Simulation summary

layer of (CH3)3CN adsorbed on the silicon-terminated (10-11) face of hexagonal-phase MoSi2, 1.78 nm² cell / rev-vdW-DF2 / work function for an areal density of 3.9 adsorbates per nm² 3.38 eV / q_Bader per adsorbate (average, 3.9 nm⁻²) -1.45 e
gadolinium-doped wurtzite AlN (33.3% of cation sites), (0001) film at +2% biaxial strain, one quasi-random Al32Gd16N48 cell / r2SCAN+rVV10 / mean Bader charge on Al atoms 2.48 e / mean Bader charge on Gd atoms 1.87 e / mean Bader charge on N atoms -2.27 e